Calculated properties

| Formula | Symmetry | System | Theory | Remark | Result |
|---|---|---|---|---|---|
| In2GaAl3N6 | R3 | S substituting for N (site 2 of 4), 1 in 24 | r²SCAN | - | a-axis lattice constant 5.688 angstrom; unit cell dimension c 16.17 angstrom; ⟨d⟩ from the doped site to its 4 NNs 2.327 angstrom; change in average atomic volume 2.947 % |
| Sn6Cu5Au (11-20) | R-3 | 10.8 Å thin film | r²SCAN | - | average nearest-neighbor distance 2.572 angstrom; vertical distance between the film's topmost and bottommost nuclei 9.336 angstrom; shortest interatomic contact 2.476 angstrom |
| Y2SrF8 | C2 | - | DFT-LDA | doubtful: it includes the strain energy of another functional's geometry | formation energy from the elements -4.33 eV/atom |
| Ti6HfSiC4 | P-6m2 | - | r2SCAN+SOC | - | density of states within about 0.4 eV of the Fermi energy 0.436 states/eV per atom |
| Ni3Pt4Fe (100) | I4/mmm | 5.7 Å thin film | r²SCAN | - | density of states within about 0.2 eV of the Fermi energy 0.969 states/eV per atom; near-EF spin polarization -65.51 %; largest local magnetic moment (spin contribution) 3.542 μ_B |
| Zr2VS4Te2 | Cm | sheet, 2 layers | rVV10 | - | net spin moment 0.14 μB/atom |
| PtCo2 | - | slab model of the (110) surface, roughly 7 Å in thickness, a {100} face of the cubic parent, outermost cobalt substituted with iron | AM05 | - | electron work function 4.63 eV |
| SnCdAg2Se4 | I-42m | substitutional P impurity at the Se site (PSe), 1 out of 20 | B1WC | doubtful | calculated largest eigenvalue gap in the neighborhood of the Fermi level 0.720 eV; calculated electronic gap between occupied and empty levels 0.720 eV |
| Ir2FeMg | Fm-3m | neutral vacancy on the Fe sublattice (VFe), supercell size: 32 atoms | r²SCAN | - | mean radial shift ⟨Δr⟩ of the defect's first neighbours (negative if inward) 0.006 angstrom; greatest distance moved by any host atom 0.033 angstrom |
| PtIr3 | I4/mmm | neutral vacancy on the Ir sublattice (VIr) (site 2 of 2), Pt-rich limit, 32-atom supercell | optB86b-vdW | doubtful: it includes the strain energy of another functional's geometry | energy of formation 1.29 eV |
| Cd4Mg3S4Se3 | P1 | substitutional P impurity at the S site (PS) (next to 1 Cd and 3 Mg), 1 out of 8 | GW (G₀W₀@r2SCAN) | - | calculated largest eigenvalue gap in the neighborhood of the Fermi level 1.265 eV; calculated electronic gap between occupied and empty levels 1.012 eV |
| In3Ga2As4Sb | R3m | Ge substituting for Ga (site 2 of 2), 1 in 8 | GGA-PBEsol | doubtful | total spin magnetic moment of the cell 0.376 μ_B; largest local magnetic moment (spin contribution) 0.048 μ_B |
| BeLa3CrS7 | P63 | neutral S vacancy (site 3 of 3), 24-atom cell | GGA-PBEsol | not the ground state; doubtful: the moment doesn't fit the electron count, so bands are partly filled on this k-mesh | calculated electronic gap between occupied and empty levels 0.000 eV |
| Ni2MgSi2 | I4/mmm | substitutional In impurity at the Si site (InSi), 1 out of 10 | r2SCAN+rVV10 | - | substitution energy E_sub 1.53 eV |
| GaAu2Y3Mg3 (10-10) | P-62m | 19.7 Å thin film | r²SCAN | doubtful | density of states within about 0.2 eV of the Fermi energy 0.643 states/eV per atom |
| Hf3TiP4 | P3m1 | - | GGA-PBEsol | - | density of states within about 0.2 eV of the Fermi energy 0.275 states/eV per atom; Voigt–Reuss–Hill shear modulus 92.58 GPa; Hill-averaged Young's modulus 231.0 GPa; C11 232.5 GPa; C12 100.9 GPa; C13 110.3 GPa |
| Ni2RuW | I-4m2 | - | r2SCAN+rVV10 | - | density of states within about 0.2 eV of the Fermi energy 0.785 states/eV per atom; average Fermi velocity 3.039 10⁵ m/s |
| AlIrSc2 | Fm-3m | substitutional Y impurity at the Sc site (YSc), 1 out of 16 | TPSS | - | density of states within about 0.4 eV of the Fermi energy 0.444 states/eV per atom |
| Sc5SiS5 (100) | C2/m | 16.5 Å thin film | BEEF-vdW | doubtful: it includes the strain energy of another functional's geometry | γ_surf 1.43 J/m^2 |
| SrN6 | Fddd | substitutional Si impurity at the N site (SiN) (3-fold site), 1 out of 36 | r2SCAN+D4 | - | calculated largest eigenvalue gap in the neighborhood of the Fermi level 1.211 eV; calculated electronic gap between occupied and empty levels 0.987 eV |
| Ru2Cr | Pnma | - | r²SCAN | - | formation energy from the elements 0.17 eV/atom |
| Ag2GeSTe2 (100) | Cmc21 | 19.5 Å thin film | HSEsol | - | calculated energy gap 0.97 eV |
| Zr2NbAg | - | (110) film, about 7 Å thick | HSE12s | - | density of states within about 0.2 eV of the Fermi energy 1.179 states/eV per atom |
| AlMoTi2 | P4/mmm | neutral vacancy on the Ti sublattice (VTi), supercell size: 32 atoms, reference: pure elements | r²SCAN | - | energy of formation 3.68 eV |
| NiPt | C2/m | neutral Ni vacancy (next to 4 Ni and 8 Pt), 32-atom cell | BEEF-vdW | - | density of states within about 0.4 eV of the Fermi energy 1.450 states/eV per atom; near-EF spin polarization -42.23 %; total spin magnetic moment of the cell 15.3 μ_B; largest local magnetic moment (spin contribution) 0.814 μ_B |
| VSn | I4/mmm | (001) surface, 14.8 Å film | PBEsol+DMFT | - | largest local d moment surviving at long times in the paramagnet 0.280 μ_B; largest instantaneous d-shell magnetic moment 1.926 μ_B; effective mass enhancement 1.290 |
| TiRbSe2 (001) | C2/c | 8.3 Å thin film | GGA-PBEsol | - | E_vac − E_VBM 3.95 eV |
| Ru2SnPb3 | Fmm2 | - | r²SCAN | - | mean Pb–neighbor distance (15 nearest neighbors) 3.319 angstrom |
| Hg5ZnCd2S6Se2 | P1 | - | r²SCAN | doubtful: it includes the strain energy of another functional's geometry | mixing energy relative to CdZn3S3Se and CdHg3S3Se in the Cm structure 6.154 meV per atom |
| WSTe | - | neutral vacancy on the Te sublattice (VTe) in a sheet, supercell size: 48 atoms, reference: pure elements | r²SCAN | - | energy of formation 1.59 eV |
| FeSrB (100) | P4/nmm | 5.5 Å thin film | GGA-PBEsol | - | electron work function 3.07 eV |
| RhIr2W | Amm2 | neutral Rh-on-W antisite (RhW) (site 2 of 2), supercell size: 32 atoms | r²SCAN | - | mean radial shift ⟨Δr⟩ of the defect's first neighbours (negative if inward) 0.014 angstrom; greatest distance moved by any host atom 0.030 angstrom |